Simulation summary

TASK predicts that O interstitial near the amorphous Al2O3/amorphous In3GaZn2O8 interface (interface 2, 2.6 Å into a-In3GaZn2O8, charge +1: bonded to 1 O + 1 Zn, charge -2: bonded to 1 Ga + 1 In + 1 Zn) (remark: one site in one model; a metastable level in HSE06; the glass itself may hold the carrier; its depth differs with its charge; the same calculation in HSE06 missed its lab check) has an Et − Ev (0/-1), a-In3GaZn2O8 of 0.48 eV and an Et − Ev (-1/-2), a-In3GaZn2O8 of 0.48 eV.
HISS predicts that C_O near the a-HfO2/a-In3GaZn2O8 interface (0.5 Å from interface 1 on the amorphous In3GaZn2O8 side) (remark: one site in one model; a metastable level in HSE06; includes a wider rearrangement of the stack; the same calculation in HSE06 missed its lab check) has an Et − Ev (+3/+2), a-In3GaZn2O8 of 2.15 eV.